Task: estimate the r²SCAN+rVV10 result for Zr$_3$InN (space group Cmcm, No. 63).
Answer: theoretical density 7.28 g/cm³, energy above the lowest-energy combination of other phases -52 meV atom⁻¹, cohesive energy per atom 6.17 eV/atom and total DOS at the Fermi energy 0.49 per eV per atom

Q: What does DFT-r2SCAN give for Zn$_{15}$PtO$_{16}$ (space group Cm, No. 8)?
A: The theoretical density is 6.20 g/cm³, the energy above the lowest-energy combination of other phases is 97 meV atom⁻¹ and the cohesive energy per atom is 3.76 eV/atom.